Within r2SCAN+rVV10, Cs2CaAg2(SCN)6·2H2O (P21/c) is found to have a mean electron mass of 1.40 electron masses.

Within DFT (r2SCAN), Ca3PbH2 (Cmcm) is found to have a mean electron mass of 0.31 electron masses.

CsK2InCl6 (R3) was studied in r2SCAN+rVV10, where its mean electron mass equals 0.93 electron masses.

LaYH2I4 (P-6m2) was studied in r2SCAN+rVV10, where its mean electron mass equals 2.10 electron masses.